Computed values

HfZrO4 (space group P21), interstitial K, an ordered alloy by r2SCAN => Bader charge of the K atom (defect charge +1) 0.71 e
MgZnO2 (space group Pmc21), K on Zn's site, an ordered alloy by r2SCAN => Bader charge of the K atom (defect charge -1) 0.76 e
zinc-blende GaP, K_Ga center by r2SCAN => Bader charge of the K atom (defect charge 0) 0.72 e, Bader charge of the K atom (defect charge -1) 0.70 e, Bader charge of the K atom (defect charge -2) 0.70 e
AsGeSe (space group Pnna), K_i center by r2SCAN+rVV10 (remark: this charge state isn't settled) => Bader charge of the K atom (defect charge +1) 0.78 e, Bader charge of the K atom (defect charge -1) 0.77 e